Task: estimate the r2SCAN result for Ba2RhO4 (I4/mmm) (remark: the magnetic order is undecided).
Answer: maximum on-site magnetic moment 0.59 μ_B, magnetisation μ0M 0.12 T, absolute value of the spin polarization at EF 85 % and magnetic energy difference ΔE = E_other − EFM (lowest-energy other order) 0.0 meV per magnetic atom

Q: What does r2SCAN give for rhombohedral Na₂ZnAlH₂ (R3m)?
A: The volume per atom is 17.3 Å³ per atom.

Q: What does r²SCAN+rVV10 give for Pb2SnIF5 (Cm)?
A: The volume per atom is 19.2 Å³ per atom.

Q: What does PBE, from the optical spectrum give for CsCl-type CaPd (wavelength: 250, thickness: 10)?
A: The intraband plasma energy ħω_p is 4.68 eV.

Task: estimate the HSE06 result for cubic ZnBe₃Te₄ (P4̄3m).
Answer: total magnetic moment per atom 0.00 μ_B/atom

Task: estimate the r2SCAN result for filled skutterudite SrOs₄As₁₂.
Answer: total magnetic moment per atom 0.00 μ_B/atom

Q: What does r2SCAN give for α-B₂O₃ (P3₁21)?
A: The ratio of coherence conductivity κc to total lattice thermal conductivity κL at room temperature (BTE with the r2SCAN functional) is 4 %, the κL,max/κL,min at room temperature (r2SCAN, BTE) is 2.17, the lowest directional κL at room temperature (r2SCAN, phonon BTE) is 5.05 W/(m K), the mean relative spectral width of the phonon modes at room temperature from Boltzmann transport theory at the r²SCAN level is 1.1 %, the LTC in the direction of easiest heat flow at room temperature from the phonon Boltzmann equation at the r2SCAN level is 10.97 W/(m K) and the r2SCAN-BTE orientationally averaged lattice thermal conductivity at room temperature in the isotopically pure limit is 9.33 W/(m K).

Task: estimate the r²SCAN+rVV10 result for triclinic KB₂F₇ (P1).
Answer: static dielectric constant κ 4.8

Task: estimate the r²SCAN, of the electrons alone, at long wavelengths result for beta-NaN₃.
Answer: real part of the refractive index 1.507 and birefringence 0.404
In experiments on it, the refractive index is 1.38 (in the basal plane) and the size of the birefringence is 0.36 (at 589 nm).

Task: estimate the r2SCAN result for monoclinic Sr₃W₂O₉ (C2/c).
Answer: high-frequency dielectric constant ε∞ (r2SCAN) 4.35

Task: estimate the a learned potential, which relaxed it where DFT didn't result for rhombohedral LaScON (R3m).
Answer: MLIP-optimized volume 13.87 Å³ per atom, ML-potential formation energy at its own relaxed geometry -2.477 eV atom⁻¹ and energy above the hull after geometry optimization with a machine-learning force field alone 148 meV/atom

Task: estimate the r²SCAN+rVV10 result for 2H-LiNbS₂.
Answer: density 4.34 g cm⁻³, ΔE vs. competing phases -66 meV/atom and atomization energy per atom 5.16 eV atom⁻¹

Task: estimate the r²SCAN+rVV10 result for LaPo (P-6m2).
Answer: heat of formation -1.45 eV atom⁻¹

Q: What does r²SCAN+rVV10 give for GeIBr (Pnma)?
A: The calculated Eg (direct) is 2.36 eV.

Q: What does HSE06 give for tetragonal Th₂N₂Te (I4/mmm)?
A: The calculated electronic band gap is 2.34 eV.

Task: estimate the PBEsol result for AcNiSi3 (I-4m2).
Answer: heat of formation -0.50 eV atom⁻¹

Task: estimate the r2SCAN result for orthorhombic TaRuGe (Pnma).
Answer: heat of formation -0.40 eV atom⁻¹

Task: estimate the r2SCAN result for tetragonal Li₄SrN₂ (I4₁/amd).
Answer: density 2.45 g cm⁻³, ΔE vs. competing phases -15 meV/atom and atomization energy per atom 3.05 eV atom⁻¹

Task: estimate the r2SCAN result for orthorhombic Ir₄CdB₃ (Pmmm).
Answer: total magnetic moment per atom 0.00 μ_B/atom

Task: estimate the r2SCAN result for hexagonal Bi₂Ge₃O₉ (P6₃/m).
Answer: total magnetic moment per atom 0.00 μ_B/atom

Task: estimate the r²SCAN with the coupling to phonons result for hexagonal Zr₅Sb₃Se (P6₃/mcm).
Answer: Sommerfeld constant γ from r2SCAN 23.64 mJ/(mol K²)

Task: estimate the r²SCAN+rVV10 result for rock-salt RbI (Fm-3m).
Answer: density 3.62 g cm⁻³, ΔE vs. competing phases -283 meV/atom and atomization energy per atom 2.85 eV atom⁻¹
Measurements on RbI (Fm-3m) find a density of 3.55 g/cm³ (NaCl type) and a cohesive energy of 124.6 kcal/mol, or 2.702 eV per atom.

Task: estimate the r²SCAN+rVV10 with independent particles and r²SCAN+rVV10's gap result for orthorhombic Na₂CuP (Cmcm) (gap: own, wavelength: 589, thickness: 500).
Answer: high-frequency dielectric constant ε∞ in the independent-particle approximation 9.83

Task: estimate the r2SCAN result for tetragonal MnPd₂Zn (I4/mmm).
Answer: transport spin polarisation Pt (negative for minority spin) 0.0 %, lowest Drude plasma frequency in any crystal direction 3.46 eV, largest plasma energy ħω_p along any direction 3.73 eV, resistivity scaling figure of merit ρ0 × λ 27.4 10⁻¹⁶ Ω m², best-axis resistivity scaling figure of merit ρ0 × λ 25.4 10⁻¹⁶ Ω m² and resistivity times electron mean free path along the axis where the product is largest 28.5 10⁻¹⁶ Ω m²